Relaxed structures from a DFT study of Zn on Al's site near the interface of amorphous Al2O3 on amorphous InGaZn4O7

They can include metastable forms and reference structures, such as a clean host or a free molecule. Learned potentials proposed many of the starting structures, and made any amorphous part.

A periodic cell (Al51Ga11In11O155Zn45, net moment 1 μB), relaxed in r2SCAN:
273
Lattice="11 0 0 0 11 0 0 0 25.5228" pbc="T T T"
Al 3.606 1.357 0.038
Zn 3.569 4.411 0.04
Zn 0.545 1.342 0.197
O 5.523 3.922 0.175
O 8.546 7.756 0.176
Al 10.681 4.59 0.358
Zn 2.259 6.971 0.358
Zn 5.075 8.642 0.374
Ga 6.629 0.507 0.52
Zn 10.505 7.889 0.47
O 6.995 9.739 0.591
In 7.549 5.822 0.654
O 3.193 8.849 0.78
Zn 8.61 2.313 1.425
O 2.991 5.611 1.445
O 6.003 7.207 1.436
O 3.949 1.871 1.702
O 10.417 1.564 1.835
O 6.864 1.374 2.129
O 7.757 3.994 2.069
O 0.868 7.599 2.118
In 7.741 8.458 2.122
O 10.847 4.479 2.152
In 5.696 3.205 2.272
Zn 4.458 6.524 2.389
Zn 1.357 5.706 2.586
O 8.696 6.613 2.577
Zn 2.36 8.895 2.613
Zn 10.716 10.894 2.777
O 9.54 9.367 2.961
O 1.672 10.679 3.048
Ga 3.05 0.957 3.052
Zn 0.328 2.78 3.17
O 4.867 4.883 3.334
Zn 10.479 7.682 3.541
In 8.945 4.826 3.64
O 3.795 7.917 3.628
O 6.954 9.594 3.662
O 2.158 2.433 3.812
O 4.4 10.989 3.833
Zn 6.311 0.627 3.854
O 5.486 2.515 4.386
Zn 5.268 8.956 4.441
O 1.955 5.471 4.457
Ga 8.657 10.024 4.604
O 10.2 3.37 4.717
In 3.425 3.848 4.673
O 10.291 0.175 4.787
Zn 5.737 5.761 4.841
O 0.928 8.382 4.866
O 9.954 6.311 5.053
Zn 2.611 7.312 5.085
Zn 1.044 10.335 5.169
O 7.563 5.023 5.277
O 7.682 0.452 5.359
O 6.352 7.391 5.586
Zn 4.303 0.531 5.708
In 0.382 4.83 5.756
O 8.921 8.652 5.809
Zn 9.444 1.585 5.908
Ga 8.131 6.869 5.92
O 4.652 4.662 6.103
O 2.448 0.237 6.182
In 6.458 3.246 6.17
O 5.089 9.771 6.203
In 10.755 7.96 6.611
O 1.845 3.582 6.655
O 3.288 7.742 6.844
Zn 6.665 10.808 6.913
O 5.412 1.465 7.043
Zn 1.534 1.654 7.013
O 8.209 2.479 7.139
Zn 5.369 8.179 7.263
O 0.594 6.173 7.433
Zn 2.808 9.606 7.423
O 0.783 9.494 7.493
O 10.718 1.495 7.582
O 8.748 6.895 7.74
Zn 4.693 5.12 7.982
O 6.269 4.05 8.208
Zn 2.363 6.797 8.226
O 6.756 9.594 8.422
Zn 9.726 2.882 8.538
Ga 1.995 3.835 8.518
O 5.609 6.761 8.534
Zn 4.25 1.186 8.577
Zn 0.06 10.859 8.635
Zn 7.008 2.352 8.778
O 2.574 2.114 8.881
Zn 7.315 5.633 8.853
Zn 10.26 5.733 8.941
O 3.868 10.297 8.92
O 3.13 5.127 9.125
In 8.37 8.509 9.169
O 8.807 4.482 9.335
O 0.41 4.011 9.404
O 9.524 10.159 9.681
O 5.708 1.397 9.925
O 2.374 7.73 9.855
O 8.575 2.052 10.056
Zn 5.706 10.231 10.073
O 10.429 7.164 10.241
O 1.177 10.978 10.251
O 7.535 7.074 10.424
Zn 5.527 7.278 10.397
In 2.854 9.611 10.69
Ga 8.573 0.389 10.818
In 2.157 1.703 10.979
Ga 1.076 7.272 11.044
Ga 8.431 3.684 11.099
Zn 3.47 5.116 11.226
O 4.78 8.846 11.244
O 6.608 3.918 11.325
O 7.196 10.354 11.329
Ga 5.42 2.483 11.378
Zn 0.417 4.399 11.367
Zn 10.794 10 11.405
O 3.715 3.192 11.489
Zn 8.984 6.954 11.745
O 3.501 0.314 11.806
O 9.615 4.942 11.83
O 4.946 6.148 11.94
O 1.701 5.775 12.025
O 1.198 8.821 12.03
O 9.786 0.439 12.183
O 0.732 2.667 12.157
O 9.41 8.668 12.631
Zn 6.481 5.312 12.76
O 8.452 2.641 12.857
Zn 4.752 7.851 12.988
Zn 7.751 9.596 13.019
O 5.641 1.63 13.111
Ga 10.187 1.999 13.139
Al 4.133 0.527 13.411
O 8.015 6.248 13.592
Zn 0.021 8.595 13.681
Zn 9.669 5.273 13.787
O 3.01 7.528 13.85
Zn 4.316 3.264 14.046
Al 1.994 6.069 14.003
Ga 7.116 2.429 14.1
Zn 1.582 2.679 14.141
O 6.364 8.342 14.094
O 2.723 4.423 14.191
O 0.202 6.676 14.183
O 3.201 1.657 14.279
O 6.196 4.084 14.31
O 4.242 9.977 14.332
O 0.215 1.234 14.411
O 10.505 3.704 14.384
O 7.227 10.663 14.593
O 1.257 9.617 14.829
Al 2.873 8.9 14.939
Al 7.594 7.326 14.962
Al 5.81 9.781 15.254
Al 0.383 10.984 15.55
O 7.809 1.91 15.745
O 9.087 7.813 15.832
O 1.782 5.985 15.93
Al 8.15 0.203 15.97
Al 5.9 4.79 16.035
O 4.34 5.698 15.972
Al 0.153 6.72 16.018
O 9.726 10.416 15.951
O 4.593 3.256 16.114
Al 10.749 3.756 16.107
Al 2.945 4.449 16.113
O 1.488 3.244 16.24
O 6.808 6.396 16.204
O 5.334 0.172 16.546
O 10.095 5.403 16.554
O 3.193 8.359 16.573
O 6.433 8.932 16.692
O 7.404 4.173 16.961
Al 9.744 8.968 16.985
O 0.917 0.529 17.066
Al 4.835 1.804 17.081
O 0.345 8.183 17.058
O 9.855 2.838 17.252
Al 3.558 6.489 17.395
Al 1.62 2.008 17.537
Al 7.935 2.54 17.523
Al 8.557 5.38 17.53
O 7.75 0.08 17.72
Al 6.437 7.477 17.782
Al 1.933 8.604 17.849
O 3.294 1.567 17.927
O 3.069 4.725 17.897
Al 6.104 10.278 17.98
O 6.142 2.374 18.181
O 5.066 6.529 18.413
O 7.802 6.626 18.542
O 2.482 7.164 18.623
O 9.484 9.473 18.67
O 2.365 10.052 18.709
O 1.086 2.95 18.924
O 8.704 1.982 19.124
Al 10.177 3.086 19.118
O 9.2 4.62 19.079
O 5.957 8.831 19.054
Al 3.38 0.377 19.243
O 5.138 0.174 19.322
Al 8.939 0.21 19.268
Al 2.508 4.189 19.456
Al 5.749 3.11 19.72
O 0.738 8.31 20.026
O 3.944 3.133 20.086
O 6.477 4.704 20.056
O 1.156 5.296 20.062
Al 8.2 5.65 20.145
Al 5.21 5.94 20.077
Al 10.023 8.543 20.063
O 10.547 0.395 20.258
Al 2.047 6.956 20.326
Zn 1.161 10.16 20.368
O 9.301 7.051 20.466
O 3.589 5.596 20.639
Al 5.035 8.66 20.563
O 7.751 10.817 20.571
O 2.532 0.508 20.784
Al 6.11 0.367 20.886
O 10.508 3.092 20.956
O 3.315 8.334 20.973
O 5.883 2.09 21.16
O 5.865 7.177 21.181
Al 0.589 4.387 21.429
Al 10.707 1.485 21.677
O 9.565 9.221 21.662
O 5.287 10 21.66
Al 4.216 2.655 21.839
O 8.402 5.56 22.025
O 2.211 3.777 22.052
O 1.829 6.645 22.141
Al 9.034 7.321 22.194
Al 8.429 10.512 22.232
Al 3.294 5.357 22.51
O 0.945 10.108 22.524
Al 2.323 0.331 22.57
O 9.22 1.167 22.563
Al 2.968 8.092 22.743
O 3.937 1.173 22.794
O 4.711 4.099 22.817
O 1.055 1.664 22.918
O 6.823 0.339 22.999
O 10.813 4.817 22.986
O 7.634 7.96 23.001
Al 5.975 7.24 23.074
O 4.211 6.853 23.162
Al 8.97 4.588 23.341
O 10.426 7.5 23.302
O 7.548 3.403 23.405
Al 10.603 9.322 23.43
Al 5.06 10.571 23.389
O 3.278 9.848 23.493
Al 7.872 1.681 23.564
Al 0.819 6.372 23.667
Al 1.637 3.285 23.776
O 8.952 9.967 23.915
Al 6.036 4.238 23.994
O 2.287 5.112 24.101
O 5.761 8.878 24.102
O 6.532 5.901 24.203
O 1.929 7.879 24.225
Al 7.689 8.9 24.558
O 3.015 2.755 24.768
Al 2.099 9.58 24.996
O 5.038 0.42 25.091
O 0.397 3.172 25.124
O 9.075 4.745 25.13
O 0.276 9.523 25.164
O 7.992 1.495 25.29
O 0.35 6.153 25.447
O 2.16 0.33 25.501

A periodic cell (Al51Ga11In11O155Zn45, charge -1), relaxed in HSE06:
273
Lattice="11 0 0 0 11 0 0 0 25.5228" pbc="T T T"
Zn 3.553 4.419 0.006
Zn 0.543 1.368 0.154
O 5.521 3.944 0.164
O 8.502 7.733 0.174
Al 10.685 4.584 0.325
Zn 2.244 7.036 0.349
Zn 5.015 8.65 0.334
Ga 6.611 0.496 0.502
Zn 10.461 7.808 0.543
In 7.529 5.814 0.646
O 6.976 9.735 0.59
O 3.132 8.88 0.695
Zn 8.595 2.302 1.404
O 2.981 5.636 1.401
O 5.967 7.212 1.403
O 3.936 1.845 1.647
O 10.414 1.557 1.802
O 6.84 1.366 2.107
O 7.752 3.976 2.062
O 10.853 4.46 2.114
In 7.702 8.439 2.104
In 5.696 3.201 2.241
O 0.854 7.563 2.175
Zn 4.435 6.531 2.369
O 8.622 6.579 2.549
Zn 2.351 8.912 2.516
Zn 1.364 5.679 2.557
Zn 10.677 10.861 2.694
O 9.512 9.339 2.943
Ga 3.047 0.969 3.013
O 1.657 10.69 3.019
Zn 0.314 2.776 3.153
O 4.851 4.879 3.298
In 8.931 4.823 3.626
Zn 10.485 7.705 3.587
O 3.767 7.938 3.6
O 6.94 9.587 3.634
O 4.372 0.027 3.847
O 2.17 2.444 3.784
Zn 6.284 0.651 3.855
O 5.521 2.553 4.351
O 1.954 5.46 4.449
Zn 5.268 8.942 4.42
In 3.434 3.855 4.632
Ga 8.63 10.014 4.576
O 10.258 0.175 4.735
O 10.203 3.4 4.69
Zn 5.757 5.705 4.819
O 0.902 8.409 4.919
O 9.945 6.308 5.029
Zn 1.035 10.366 5.045
Zn 2.585 7.334 5.058
O 7.66 0.428 5.348
O 7.575 5.007 5.279
O 6.341 7.359 5.546
Zn 4.217 0.442 5.739
In 0.381 4.836 5.737
O 8.917 8.638 5.773
Zn 9.41 1.538 5.922
Ga 8.12 6.864 5.897
O 4.636 4.638 6.083
O 2.355 0.18 6.21
In 6.433 3.214 6.179
O 5.092 9.734 6.186
In 10.725 7.959 6.63
O 1.789 3.568 6.674
O 3.232 7.718 6.843
Zn 6.621 10.809 6.905
O 5.343 1.454 7.005
Zn 1.504 1.645 7.041
O 8.179 2.451 7.142
Zn 5.288 8.115 7.206
O 0.549 6.155 7.424
Zn 2.712 9.568 7.47
O 10.685 1.448 7.601
O 8.729 6.925 7.725
O 0.735 9.364 7.676
Zn 4.687 5.125 7.969
O 6.258 4.049 8.187
Zn 2.305 6.797 8.249
Zn 9.706 2.856 8.548
Ga 1.975 3.827 8.527
O 5.613 6.767 8.53
O 6.776 9.693 8.467
Zn 4.236 1.172 8.582
Zn 0.035 10.832 8.681
Zn 7.003 2.378 8.807
Zn 7.321 5.636 8.829
O 2.554 2.109 8.893
O 3.826 10.291 8.912
Zn 10.265 5.721 8.976
O 3.117 5.118 9.105
In 8.323 8.532 9.13
O 8.798 4.474 9.344
O 0.403 3.997 9.429
O 9.499 10.129 9.73
O 5.69 1.414 9.928
O 2.415 7.701 9.899
O 8.57 2.05 10.083
Zn 5.72 10.259 10.111
O 10.484 7.11 10.299
O 1.182 10.972 10.281
O 7.559 7.108 10.415
Zn 5.543 7.285 10.395
In 2.86 9.608 10.689
Ga 8.577 0.388 10.849
In 2.161 1.691 10.992
Ga 8.439 3.68 11.118
Ga 1.121 7.257 11.093
Zn 3.49 5.112 11.237
O 4.787 8.853 11.239
Ga 5.417 2.476 11.396
O 6.622 3.895 11.36
Zn 0.418 4.391 11.397
Zn 10.791 9.969 11.419
O 7.177 10.428 11.409
O 3.716 3.184 11.474
Zn 9.005 6.974 11.742
O 3.514 0.313 11.808
O 9.612 4.929 11.855
O 4.976 6.147 11.942
O 1.724 5.751 12.06
O 1.221 8.82 12.051
O 9.814 0.44 12.186
O 0.746 2.653 12.172
O 9.438 8.673 12.668
Zn 6.498 5.305 12.79
O 8.477 2.631 12.896
Zn 4.774 7.859 12.981
Zn 7.778 9.607 13.046
O 5.642 1.641 13.135
Ga 10.209 1.98 13.155
Al 4.139 0.527 13.413
O 8.031 6.261 13.618
Zn 0.06 8.608 13.718
Zn 9.691 5.29 13.81
O 3.027 7.526 13.844
Al 2.028 6.059 14.037
Ga 7.136 2.416 14.127
Zn 4.332 3.24 14.097
O 6.385 8.358 14.102
Zn 1.586 2.683 14.169
O 2.748 4.412 14.221
O 0.241 6.69 14.22
O 3.198 1.646 14.272
O 6.218 4.07 14.336
O 4.264 9.985 14.337
O 10.552 3.731 14.409
O 0.213 1.24 14.452
O 7.248 10.675 14.624
Al 2.9 8.899 14.929
O 1.296 9.651 14.869
Al 7.605 7.343 14.986
Al 5.828 9.79 15.267
Al 0.405 0.011 15.611
O 7.827 1.903 15.78
O 9.081 7.828 15.88
Al 8.167 0.194 16.008
Al 5.921 4.791 16.048
O 4.355 5.665 15.986
O 1.816 5.969 15.956
Al 0.206 6.723 16.049
O 9.747 10.415 15.977
O 4.612 3.233 16.138
Al 10.789 3.782 16.129
Al 2.974 4.423 16.146
O 6.794 6.409 16.203
O 1.514 3.242 16.274
O 3.253 8.302 16.528
O 5.356 0.176 16.566
O 10.129 5.429 16.576
O 6.437 8.933 16.696
O 7.43 4.2 16.961
Al 9.778 8.972 17.017
O 0.88 0.575 17.131
Al 4.858 1.797 17.124
O 0.389 8.202 17.055
O 9.858 2.904 17.267
Al 3.567 6.468 17.397
Al 7.963 2.577 17.526
Al 8.592 5.39 17.548
Al 1.643 2.019 17.586
O 7.773 0.039 17.748
Al 6.441 7.475 17.777
Al 2.022 8.611 17.787
O 3.095 4.71 17.925
O 3.318 1.573 17.967
Al 6.121 10.269 17.991
O 6.177 2.395 18.191
O 5.073 6.532 18.414
O 7.811 6.633 18.537
O 2.479 7.165 18.601
O 2.514 10.021 18.611
O 9.555 9.492 18.706
O 1.093 2.968 18.957
O 8.729 1.984 19.105
Al 10.189 3.114 19.122
O 9.206 4.647 19.101
O 5.973 8.824 19.051
O 5.192 0.19 19.33
Al 8.95 0.216 19.271
Al 3.427 0.343 19.257
Al 2.54 4.214 19.506
Al 5.771 3.11 19.734
O 1.154 5.33 20.043
Zn 1.121 10.282 20.046
O 3.976 3.119 20.11
O 6.488 4.708 20.055
Al 8.197 5.688 20.148
Al 5.214 5.934 20.07
O 0.773 8.362 20.09
Al 10.072 8.578 20.128
O 10.548 0.435 20.273
Al 2.038 6.999 20.31
O 9.276 7.112 20.48
O 3.599 5.57 20.62
Al 5.057 8.645 20.553
O 7.797 10.81 20.59
O 2.524 0.438 20.77
Al 6.156 0.358 20.902
O 10.482 3.138 20.956
O 3.358 8.29 20.957
O 5.927 2.085 21.167
O 5.887 7.16 21.171
Al 0.58 4.434 21.411
O 5.331 9.982 21.639
Al 10.701 1.54 21.674
O 9.643 9.264 21.729
Al 4.263 2.623 21.843
O 2.194 3.811 22.009
O 8.412 5.575 22.015
O 1.839 6.634 22.118
Al 9.042 7.325 22.212
Al 8.461 10.519 22.258
Al 2.325 0.318 22.542
Al 3.285 5.346 22.483
O 9.233 1.181 22.582
Al 3.002 8.07 22.723
O 3.945 1.156 22.793
O 1.07 1.699 22.843
O 4.709 4.078 22.817
O 6.831 0.343 22.976
O 10.804 4.841 22.974
O 7.64 7.977 22.984
O 1.012 10.132 22.992
O 4.229 6.821 23.147
Al 5.989 7.231 23.057
Al 8.968 4.606 23.336
O 10.408 7.487 23.334
O 7.552 3.413 23.397
O 3.358 9.795 23.434
Al 5.061 10.549 23.362
Al 7.863 1.691 23.55
Al 10.559 9.303 23.558
Al 1.64 3.292 23.729
Al 0.829 6.377 23.657
Al 6.037 4.242 23.983
O 8.916 9.977 23.959
O 2.283 5.105 24.07
O 5.778 8.856 24.094
O 6.553 5.895 24.181
O 1.918 7.863 24.176
Al 7.658 8.887 24.564
O 2.997 2.757 24.75
Al 1.963 9.62 24.794
O 5.032 0.401 25.067
O 0.382 3.177 25.066
O 9.071 4.752 25.124
O 7.956 1.503 25.273
O 0.202 9.427 25.313
O 2.126 0.332 25.421
O 0.366 6.143 25.445
Al 3.586 1.332 25.497

A periodic cell (Al51Ga11In11O155Zn45, charge -1), relaxed in HSE06:
273
Lattice="11 0 0 0 11 0 0 0 25.5228" pbc="T T T"
Zn 3.576 4.405 0.031
Zn 0.554 1.353 0.145
O 5.527 3.912 0.167
O 8.54 7.751 0.175
Al 10.685 4.599 0.336
Zn 2.268 6.968 0.312
Zn 5.066 8.645 0.348
Ga 6.632 0.496 0.508
Zn 10.503 7.876 0.469
In 7.553 5.827 0.646
O 7.001 9.732 0.581
O 3.175 8.841 0.738
Zn 8.616 2.3 1.409
O 2.997 5.626 1.423
O 5.994 7.21 1.414
O 3.96 1.847 1.666
O 10.434 1.56 1.81
O 6.866 1.361 2.115
O 7.77 3.979 2.06
O 10.86 4.483 2.124
O 0.855 7.589 2.14
In 7.733 8.448 2.104
In 5.718 3.195 2.249
Zn 4.457 6.53 2.378
Zn 1.366 5.705 2.563
O 8.639 6.587 2.559
Zn 2.359 8.892 2.562
Zn 10.698 10.886 2.738
O 9.529 9.354 2.943
Ga 3.061 0.964 3.022
O 1.676 10.682 3.032
Zn 0.331 2.791 3.147
O 4.872 4.876 3.301
In 8.941 4.824 3.63
Zn 10.483 7.698 3.562
O 3.785 7.925 3.616
O 6.954 9.582 3.634
O 2.181 2.444 3.784
O 4.388 0.021 3.851
Zn 6.298 0.645 3.86
O 5.538 2.549 4.356
O 1.962 5.46 4.448
Zn 5.289 8.933 4.434
In 3.445 3.855 4.626
Ga 8.64 10.01 4.583
O 10.213 3.396 4.687
O 10.272 0.167 4.757
Zn 5.764 5.706 4.829
O 0.916 8.394 4.898
O 9.958 6.304 5.029
Zn 2.601 7.322 5.074
Zn 1.044 10.349 5.081
O 7.584 5.008 5.282
O 7.671 0.421 5.356
O 6.347 7.358 5.557
Zn 4.233 0.443 5.742
In 0.39 4.831 5.737
O 8.925 8.629 5.77
Zn 9.419 1.537 5.931
Ga 8.126 6.859 5.903
O 4.639 4.636 6.083
O 2.374 0.187 6.215
In 6.441 3.212 6.183
O 5.1 9.733 6.193
In 10.736 7.949 6.615
O 1.796 3.568 6.677
O 3.241 7.72 6.853
Zn 6.63 10.805 6.913
O 5.355 1.45 7.014
Zn 1.51 1.645 7.044
O 8.184 2.45 7.145
Zn 5.307 8.124 7.228
O 0.556 6.154 7.422
Zn 2.724 9.568 7.476
O 10.691 1.451 7.605
O 0.736 9.39 7.625
O 8.733 6.917 7.728
Zn 4.686 5.12 7.971
O 6.258 4.045 8.188
Zn 2.313 6.788 8.249
Ga 1.974 3.824 8.531
O 5.609 6.759 8.539
O 6.773 9.666 8.463
Zn 4.237 1.172 8.587
Zn 9.707 2.855 8.554
Zn 0.036 10.828 8.676
Zn 7 2.375 8.811
Zn 7.317 5.631 8.837
O 2.555 2.106 8.896
O 3.832 10.289 8.921
Zn 10.259 5.719 8.97
O 3.118 5.114 9.109
In 8.331 8.521 9.14
O 8.794 4.47 9.348
O 0.4 3.999 9.427
O 9.5 10.128 9.723
O 5.69 1.407 9.933
O 2.396 7.71 9.888
O 8.566 2.045 10.083
Zn 5.715 10.247 10.11
O 10.471 7.112 10.292
O 1.181 10.966 10.278
O 7.553 7.099 10.419
Zn 5.54 7.277 10.404
In 2.857 9.604 10.697
Ga 8.573 0.382 10.846
In 2.155 1.686 10.996
Ga 8.432 3.675 11.121
Ga 1.11 7.255 11.086
Zn 3.483 5.104 11.246
O 4.779 8.845 11.246
Ga 5.412 2.469 11.401
O 6.613 3.891 11.359
Zn 0.413 4.39 11.396
Zn 10.788 9.969 11.422
O 7.178 10.41 11.399
O 3.711 3.177 11.474
Zn 8.997 6.964 11.747
O 3.505 0.307 11.816
O 9.607 4.924 11.857
O 4.965 6.142 11.949
O 1.213 8.813 12.05
O 1.718 5.753 12.056
O 9.808 0.439 12.182
O 0.739 2.652 12.17
O 9.429 8.668 12.661
Zn 6.487 5.297 12.793
O 8.466 2.626 12.894
Zn 4.76 7.854 12.992
Zn 7.768 9.598 13.047
O 5.636 1.632 13.136
Ga 10.2 1.981 13.153
Al 4.132 0.519 13.422
O 8.021 6.252 13.616
Zn 0.047 8.592 13.715
Zn 9.681 5.281 13.815
O 3.019 7.522 13.861
Al 2.018 6.056 14.041
Ga 7.128 2.412 14.129
Zn 4.326 3.236 14.104
O 6.375 8.35 14.105
Zn 1.579 2.675 14.172
O 2.74 4.409 14.219
O 0.23 6.676 14.222
O 3.195 1.644 14.277
O 6.208 4.065 14.339
O 4.251 9.976 14.347
O 0.21 1.23 14.436
O 10.535 3.717 14.412
O 7.237 10.666 14.623
O 1.278 9.634 14.858
Al 7.594 7.332 14.985
Al 2.883 8.893 14.952
Al 5.818 9.783 15.271
Al 0.393 10.998 15.594
O 7.816 1.898 15.779
O 9.074 7.819 15.866
Al 8.155 0.19 16.007
O 4.346 5.667 15.987
O 1.807 5.966 15.957
O 9.734 10.411 15.968
O 4.608 3.232 16.145
Al 10.777 3.768 16.132
Al 2.964 4.424 16.144
Al 5.911 4.785 16.054
Al 0.196 6.715 16.053
O 6.784 6.401 16.204
O 1.505 3.237 16.268
O 5.35 0.172 16.564
O 10.123 5.417 16.584
O 3.219 8.314 16.561
O 6.423 8.924 16.703
O 7.421 4.186 16.966
Al 9.765 8.965 17.003
O 0.892 0.554 17.102
Al 4.851 1.791 17.129
O 0.371 8.19 17.062
O 9.851 2.885 17.269
Al 3.555 6.476 17.396
Al 7.952 2.559 17.536
Al 1.632 2 17.571
Al 8.59 5.364 17.56
O 7.759 0.042 17.746
Al 6.436 7.464 17.784
Al 1.985 8.612 17.842
O 3.086 4.711 17.918
O 3.307 1.565 17.959
Al 6.109 10.262 17.993
O 6.164 2.39 18.205
O 5.063 6.528 18.419
O 7.8 6.608 18.539
O 2.47 7.147 18.615
O 9.516 9.469 18.688
O 2.463 10.007 18.698
O 1.088 2.957 18.942
O 8.724 1.967 19.111
Al 10.187 3.083 19.131
O 9.2 4.616 19.112
O 5.969 8.819 19.062
O 5.163 0.177 19.32
Al 8.95 0.198 19.276
Al 3.391 0.345 19.259
Al 2.525 4.194 19.481
Al 5.749 3.111 19.745
O 3.958 3.137 20.108
O 6.475 4.706 20.071
O 1.16 5.292 20.068
Al 5.205 5.939 20.079
O 0.747 8.299 20.071
Al 10.049 8.539 20.084
Al 8.19 5.658 20.154
O 10.54 0.399 20.273
Al 2.033 6.966 20.32
Zn 1.15 10.2 20.292
O 9.273 7.069 20.467
O 3.593 5.583 20.64
Al 5.04 8.653 20.561
O 7.765 10.817 20.582
O 2.548 0.531 20.788
Al 6.123 0.359 20.882
O 10.508 3.086 20.967
O 3.337 8.305 20.971
O 5.884 2.077 21.173
O 5.87 7.17 21.185
Al 0.594 4.381 21.427
Al 10.719 1.479 21.69
O 9.573 9.219 21.677
O 5.296 9.999 21.65
Al 4.212 2.627 21.85
O 8.409 5.564 22.026
O 2.214 3.78 22.05
O 1.84 6.629 22.134
Al 9.035 7.327 22.195
Al 8.444 10.514 22.238
Al 3.292 5.348 22.501
Al 2.325 0.335 22.55
O 9.228 1.166 22.575
O 0.944 10.143 22.618
Al 2.982 8.078 22.727
O 3.942 1.167 22.846
O 4.707 4.079 22.827
O 1.059 1.687 22.918
O 6.83 0.333 22.997
O 10.815 4.821 22.979
O 7.637 7.948 23.006
Al 5.979 7.232 23.071
O 4.217 6.836 23.166
Al 8.975 4.593 23.337
O 10.425 7.497 23.301
O 7.558 3.403 23.405
Al 10.607 9.321 23.446
Al 5.055 10.568 23.376
O 3.301 9.821 23.471
Al 7.87 1.678 23.555
Al 0.819 6.373 23.647
Al 1.636 3.295 23.768
O 8.951 9.961 23.921
Al 6.04 4.232 23.988
O 2.289 5.114 24.096
O 5.771 8.87 24.09
O 6.534 5.892 24.204
O 1.919 7.879 24.189
Al 7.687 8.893 24.552
O 2.985 2.76 24.791
Al 2.078 9.583 24.934
O 5.043 0.393 25.093
O 0.381 3.182 25.1
O 9.077 4.759 25.123
O 0.267 9.499 25.191
O 7.982 1.494 25.279
O 0.359 6.158 25.434
O 2.159 0.321 25.465
Al 3.608 1.341 25.514
